1. gaseous ReOF3, name: trifluorooxorhenium: ωB97M-V//ωB97X-D3(BJ) Re 5d weight in the excess-electron MO of the relaxed anion 77 %, F 2p weight in the excess-electron MO of the relaxed anion 16 %, Re 6s weight in the excess-electron MO of the relaxed anion 5 %, rms radius of the anion orbital holding the extra electron after geometry relaxation 1.3 Å
2. gaseous Re(OH), name: hydroxorhenium: ωB97M-V//ωB97X-D3(BJ) Re 5d weight in the excess-electron MO of the relaxed anion 35 %, Re 6s weight in the excess-electron MO of the relaxed anion 24 %, O 2p weight in the excess-electron MO of the relaxed anion 15 %, portion of the geometry-optimised anion's extra-electron orbital falling outside the shells occupied in the free atoms 24 %, rms radius of the anion orbital holding the extra electron after geometry relaxation 2.0 Å